r2SCAN meta-GGA gives Ba4Zn2PNAs2 (space group Pm, monoclinic) (-0.5% biaxial strain in the (001) plane) a cell volume per atom of 28.7 Å³ per atom.
PET-OMat-S (machine-learned potential) gives In2Al5P3Bi4 (space group R3m) (remark: without LO-TO splitting) a highest phonon wavenumber at q = 0 (without LO–TO splitting) of 405 cm^-1.
DFT (PBEsol) predicts that BaIrRh2In4 (space group R-3m, rhombohedral) (+3% biaxial strain in the (11-20) plane) has a cell volume per atom of 22.9 Å³ per atom.
DFT (PBEsol) predicts that ordered In0.25Ga0.75P (space group P-4m2, tetragonal) has a formation energy from the elements of -0.34 eV atom⁻¹.